First-principles data

compound, symmetry, case, functional, remark, theoretical band gap [eV]
Pt4S6TeSe, Cm, -, HSE06+D3(BJ), -, 0.55
NiAu2CuSn2 (010) surface, Immm, film thickness 8.3 Å, DFT (r2SCAN), -, 0.00
Ca3Y, P4/nmm, "(110) surface, 8.0 Å film", hybrid DFT (HSE06), -, 0.00
CaPb2Te3, -, "slab model of the (010) surface, ca. 10 Å thick", DFT (LDA), -, 0.98
Sc4SbTe3, I4/mmm, "(100) surface, 5.8 Å film", DFT-PBEsol, -, 0.00
Ba2SrAu6 (10-10) surface, P6/mmm, film thickness 14.3 Å, DFT (r2SCAN), -, 0.00
CuBiO3, -, "(100) film, about 10 Å thick (on the ordered crystal's own axes), with P for the outermost Bi", hybrid DFT (HSE06), doubtful, 0.27
Pt3Pd, P63/mmc, -, TASK, -, 0.00